DFT results

crystal	space group	functional	VB1–VB2 splitting [eV]
SrNb2O6	P-31m	r2SCAN meta-GGA	0.02
RbKGa2H8	R-3, rhombohedral	r2SCAN meta-GGA	0.00
BaSrMgAsP	Cmc21, orthorhombic	r2SCAN+rVV10	0.03
Nb12MoO33	P1, triclinic	r2SCAN meta-GGA	0.01
Cs2MgZn2Se4	C2/m, monoclinic	r2SCAN+rVV10	0.00
NaZnSbS3	P21/m	r2SCAN+rVV10	0.04
C8H9NO4S	P-1	r2SCAN+rVV10	0.14
NaAsP2O8	C2/m, monoclinic	r2SCAN meta-GGA	0.49
C12H18MoN6O3	R-3, rhombohedral	r2SCAN+rVV10	0.00
C9H11IO3	P-1	r2SCAN+rVV10	0.08
KBi2CuS4	Cmc21, orthorhombic	r2SCAN meta-GGA	0.00
Hg2Cd2ZnSe5	I-4m2, tetragonal	r2SCAN+rVV10	0.00
NaAcSe2	I41/amd, tetragonal	r2SCAN+rVV10	0.00
Na3TlCl6	C2, monoclinic	r2SCAN+rVV10	0.02
RaH2	P63/mmc, hexagonal	r2SCAN meta-GGA	0.00
Cs2Na2CeO4	C2/m	r2SCAN meta-GGA	0.05
KNa2AlO3	Pnma, orthorhombic	r2SCAN meta-GGA	0.00
SrAgTaS4	P21/m, monoclinic	r2SCAN+rVV10	0.01
CsTl2Zn2Cl7	R32, rhombohedral	r2SCAN+rVV10	0.00
LiBa2GeH	P21/m	r2SCAN+rVV10	0.07
RaMg2RuH8	P42/mmc, tetragonal	r2SCAN meta-GGA	0.00
aluminum monotelluride (AlTe)	R-3m, rhombohedral	r2SCAN+rVV10	1.23
C10H16N4Se3	P21, monoclinic	r2SCAN+rVV10	0.00
Ba3SrTa2O9	P-3m1, trigonal	r2SCAN meta-GGA	0.00